First-principles data

DFT (r2SCAN) run on tetragonal tungsten disilicide, under +2% of biaxial strain in the (001) plane finished: average DOS within approximately ±0.4 eV of the Fermi level = 0.097 states/eV per atom